Simulation summary

DFT (r2SCAN) run on H_i near the interface of Si₀.₇₅Ge₀.₂₅ pseudomorphically grown on Si(001), 8.3 Å into the Si0.75Ge0.25 from interface 1, bonded to 2 Si at charge +1, bonded to 1 Si at charge -1, Fermi level at the VBM of Si0.75Ge0.25, against H2 molecules (remark: one site in one model; not checked against measurements) finished: defect formation energy in charge state +1 = 1.29 eV, defect formation energy in charge state 0 = 1.70 eV, defect formation energy in charge state -1 = 1.79 eV
optB88-vdW//rev-vdW-DF2 run on oxygen adatom layer on the silicon-terminated NbSi₂(101̄2) surface, slab cell with a surface area of 1.53 nm² (remark: not checked against measurements; the surface itself rearranges; may be far too high, as forms that rebuild the surface were set aside) finished: E_form per adsorbate (mean, 18.2 nm⁻², O₂(g) reference) = -3.77 eV, E_form per adsorbate (mean, 20.9 nm⁻², O₂(g) reference) = -3.70 eV
PBE0-D3(BJ)/SMD//B3LYP-D4 run on aqueous process yielding SiCl(OSiH₃)₂(OP(O)(OH)₂) + SiH₃(OH) from H₃PO₄ + SiCl(OSiH₃)₃, 1 mol dm⁻³ in pure water, undissociated forms, no explicit solvent (remark: checked against only a few measurements) finished: ΔG at 25 °C = 21.1 kJ mol⁻¹
PBEsol on r2SCAN+rVV10 geometries run on Sc(Zr) substitutional point defect at the 180° domain wall with (010) wall plane in FE orthorhombic Pca2_1 ZrO₂, unflipped tetragonal distortion, zero polar-layer shift across the wall, q = -1, defect at x = 0, y = 0, z = 0 of the nonpolar parent cell, areal density 1/(54 Å²) on the wall, wall migration with oxygen remaining in the same tetrahedral hole (remark: not checked against measurements) finished: E_b of the pristine domain wall (same wall area) = 0.098 eV